Computed values

Task: estimate the PBE result for AgIn2N (space group P4/mmm, tetragonal).
Answer: D(EF) 0.389 states/eV per atom and mean carrier speed at the Fermi energy 3.815 10⁵ m/s

Q: What does PBEsol give for LuCuPI (space group P3m1, trigonal)?
A: The directional harmonic mean hole mass ⟨1/mh*⟩⁻¹ is 0.803 m_e.